DFT results

Within r2SCAN, the Li3CuCl4 (11-20) surface (space group R3m, No. 160) (7.6-Å-thick slab) is found to have a surface formation energy of 0.23 J/m2.
Within r2SCAN, the δ-TaNO (110) surface (9.7-Å-thick slab) is found to have a surface formation energy of 1.91 J/m2.
the Zr6Ru5Pd (001) surface (space group Immm, No. 71) (20.7-Å-thick slab) was studied in PBEsol, where its surface formation energy equals 2.16 J/m2.
The (11-20) surface of Tl2MnSnCl6 (space group R-3) (11.1 Å film) was studied in SevenNet-0 (machine-learned potential) (remark: not the ground state), where its surface formation energy equals 0.06 J/m2.